Computed values

V6RhGa [Pm-3], neutral Rh vacancy, 32-atom cell; BLYP; DOS within ~0.4 eV of EF 1.208 states/eV per atom
Ca2Ir4InGe3 [C222], copper substitutional on germanium (5-fold site), site fraction 1/9; HISS (remark: doubtful: the cells may differ in a second way, such as a distortion that only some of them made, so their differences needn't come from the stated change); DOS within ~0.4 eV of EF 0.271 states/eV per atom
CoPd3Si4 [Pm]; DFT-PBEsol; DOS within ~0.4 eV of EF 0.276 states/eV per atom
HfRh6Ge3P [P-6m2], tin substitutional on germanium, site fraction 1/9; DFT-r2SCAN; DOS within ~0.4 eV of EF 0.441 states/eV per atom
Ti3NTe [Cmcm], neutral missing titanium atom (site 1 of 2), 30-atom supercell; DFT-r2SCAN; DOS within ~0.4 eV of EF 0.677 states/eV per atom
MnCr2GeSe6 [R3]; r²SCAN+rVV10; DOS within ~0.4 eV of EF 0.344 states/eV per atom; degree of spin polarisation around EF 39.31 %; maximum site-projected spin moment 4.019 μ_B
corundum-type Ti2O3 [R-3c], Cu substituting for Ti, 1 in 16; DFT-PBEsol; DOS within ~0.4 eV of EF 0.489 states/eV per atom
BaFe4Sb12 [Im-3]; r²SCAN+rVV10; DOS within ~0.4 eV of EF 0.433 states/eV per atom; degree of spin polarisation around EF -86.84 %; maximum site-projected spin moment 0.814 μ_B
HfNb2Fe9 [R-3m], Zr substituting for Nb, 1 in 6; DFT-r2SCAN; DOS within ~0.4 eV of EF 0.677 states/eV per atom; degree of spin polarisation around EF 2.16 %; net spin magnetization integrated over the cell 55.45 μ_B; maximum site-projected spin moment 2.608 μ_B
Ta2ZnCl6 [C2/m]; vdW-DF2 (remark: doubtful: the average over energy may be far from the value at the Fermi level itself, and can even change the other way); DOS within ~0.4 eV of EF 0.287 states/eV per atom
IrPt4Ni5 [P4/mmm]; TASK; DOS within ~0.4 eV of EF 1.093 states/eV per atom; degree of spin polarisation around EF -53.25 %; maximum site-projected spin moment 0.971 μ_B
Ti2Cr2AlC3 MAX phase, hafnium substitutional on titanium, Hf doping level: 8.33%; DFT-r2SCAN; DOS within ~0.4 eV of EF 0.396 states/eV per atom; degree of spin polarisation around EF 29.72 %; net spin magnetization integrated over the cell 21.95 μ_B; maximum site-projected spin moment 1.993 μ_B
V6WGe [Amm2]; DFT-PBEsol; DOS within ~0.4 eV of EF 1.002 states/eV per atom
Zr4ZnGa [I422], neutral gallium antisite on the zirconium site, 24-atom supercell; DFT-r2SCAN; DOS within ~0.4 eV of EF 0.919 states/eV per atom
Co2AgCu4 [R3m], gold substitutional on cobalt (site 1 of 2), Au doping level: 25%; DFT (LDA); DOS within ~0.4 eV of EF 0.672 states/eV per atom; degree of spin polarisation around EF -50.92 %; net spin magnetization integrated over the cell 4.524 μ_B; maximum site-projected spin moment 1.505 μ_B
Ti2AgAl3 [R-3m]; MS-PBEl; DOS within ~0.4 eV of EF 0.586 states/eV per atom; degree of spin polarisation around EF -29.92 %